Calculations on monoclinic Na2CeCoF8 (P2/m, No. 10) with r2SCAN+U yield an electron effective mass m_e* along the a direction of 5.7 m₀.
With r2SCAN, we obtain for K3Sm(PO4)2 (P21/m) an electron effective mass along [010] of 0.61 m₀, an electron m* at 15° relative to [101] of 1.0 m₀ and a m_e* at 23° from a of 1.3 m₀.
With r2SCAN+rVV10, we obtain for C7H8ClN3O4 (Cc) a m_e* at 4° from a of 2.0 m₀ and an effective mass of electrons at an angle of 4° to the normal of the ab plane of 7.6 m₀.
With r2SCAN, we obtain for tetragonal IrIn2Ga (I4_1/amd, No. 141) an effective mass of conduction electrons within the a–b plane of 0.68 m₀ and an electron effective mass along the c axis of 1.8 m₀.
With r2SCAN+rVV10, we obtain for triclinic C10H22I2N10NiS2 (P-1, No. 2) a m_e* at 9° from a of 40 m₀.
Calculations on Ba2Cu3VS6 (C2/c) with r2SCAN yield a m_e* (3° from a*) of 3.7 m₀, an electron effective mass along [010] of 4.2 m₀ and a conduction-band effective mass at 3° from the c axis of 6.3 m₀.
Calculations on double perovskite Sr2ScTaO6 (P2_1/c, No. 14) with r2SCAN yield a m_e* (⊥ ab) of 0.72 m₀, an electron effective mass along [010] of 0.86 m₀ and an electron effective mass m_e* along the a direction of 0.95 m₀.
With r2SCAN+rVV10, we obtain for orthorhombic HfGeTe3 (Pnma, No. 62) an electron effective mass along [010] of 0.14 m₀, an electron effective mass m_e* along the a direction of 2.3 m₀ and an electron effective mass along the c axis of 5.0 m₀.